First-principles data

Q: What does DFT (r2SCAN) give for SbBPAs [R3m]?
A: The ρ is 5.227 g/cm^3, the average distance from each atom to its closest neighbor is 2.138 Å, the lattice constant a is 3.181 Å, the c-axis lattice parameter is 25.94 Å and the ⟨d⟩ from the Sb site to its 4 NNs is 3.034 Å.